Computed values

TiN in Fm-3m, ordered alloy with F on 1 of 8 N sites, neutral Ti8N7F cell of symmetry Fm-3m, in tension along [100], other stresses relaxed
functional: PBEsol
true tensile stress σ at ε = 15%: 27.1 GPa
true tensile stress σ at ε = 17.5%: 26.7 GPa